DFT results

a tetragonal AlTa$_{2}$O$_{6}$(110) slab (P4$_{2}$/mnm, no. 136) was studied in PBEsol, where its E$_{vac}$ − E$_{F}$ equals 4.55 eV.

Within r2SCAN, a rhombohedral Mn$_{2}$Fe$_{4}$GeSi(11$\bar{2}$0) slab (R$\bar{3}$m, no. 166) is found to have an E$_{vac}$ − E$_{F}$ of 4.45 eV.

an orthorhombic Ca$_{7}$Ge$_{3}$N$_{2}$(100) slab (Cmmm, no. 65) was studied in r2SCAN, where its E$_{vac}$ − E$_{F}$ equals 2.49 eV.

an orthorhombic Cs$_{2}$Au$_{3}$Bi$_{5}$(211) slab (Ibam, no. 72) was studied in r2SCAN+rVV10, where its E$_{vac}$ − E$_{F}$ equals 3.45 eV.

Within r2SCAN, a monoclinic Pd$_{6}$CuSb(001) slab (C2/m, no. 12) is found to have an E$_{vac}$ − E$_{F}$ of 4.71 eV.

Within r2SCAN, an orthorhombic Sr$_{2}$Zn$_{2}$Al(011) slab (Immm, no. 71) is found to have an E$_{vac}$ − E$_{F}$ of 2.18 eV.

a rhombohedral Ta$_{2}$V$_{3}$Os(20$\bar{2}$5) slab (R$\bar{3}$m, no. 166) was studied in r2SCAN, where its E$_{vac}$ − E$_{F}$ equals 4.01 eV.

a tetragonal NiOs(101) slab (P4/mmm, no. 123) (spin-restricted) was studied in r2SCAN, where its E$_{vac}$ − E$_{F}$ equals 5.28 eV.

Within r2SCAN, a cubic TaW(110) slab (Fd$\bar{3}$m, no. 227) is found to have an E$_{vac}$ − E$_{F}$ of 4.81 eV.

an orthorhombic ZrTi$_{3}$N$_{4}$(201) slab (Cmmm, no. 65) was studied in PBEsol, where its E$_{vac}$ − E$_{F}$ equals 2.73 eV.

an orthorhombic Ti$_{3}$S(023) slab (Cmcm, no. 63) was studied in r2SCAN, where its E$_{vac}$ − E$_{F}$ equals 4.00 eV.

Within r2SCAN, a monoclinic Ca$_{2}$Rh$_{3}$Si$_{5}$(001) slab (C2/c, no. 15) is found to have an E$_{vac}$ − E$_{F}$ of 3.95 eV.

Within PBEsol, a tetragonal Hf$_{4}$NiGa(101) slab (P4/mcc, no. 124) (spin-restricted) is found to have an E$_{vac}$ − E$_{F}$ of 3.81 eV.

a tetragonal ZrCo$_{2}$Si$_{2}$(001) slab (I4/mmm, no. 139) (spin-restricted) was studied in PBEsol, where its E$_{vac}$ − E$_{F}$ equals 3.48 eV.

an orthorhombic La$_{5}$Bi$_{4}$Se(103) slab (Immm, no. 71) was studied in r2SCAN+rVV10, where its E$_{vac}$ − E$_{F}$ equals 3.35 eV.

Within r2SCAN, an orthorhombic Sc$_{6}$Ni$_{5}$Ru(132) slab (Cmmm, no. 65) (spin-restricted) is found to have an E$_{vac}$ − E$_{F}$ of 3.76 eV.